r2SCAN predicts that Mn-on-W substitution at the tetragonal-WSi₂(110)/3C-SiC(111) coincidence interface, Si-terminated on the SiC side (one impurity atom per 0.71 nm², near-coincidence match of 4:9 surface cells, in-plane rotation 0.2°, misfit accommodated by straining SiC -1.7% and -2.5%) (remark: not checked against measurements; an idealized interface, with no sites tried inside the SiC) has a free-surface segregation energy from a substitutional site in bulk WSi2 (negative if bound) (solute on the WSi2 fracture surface) of -1.49 eV.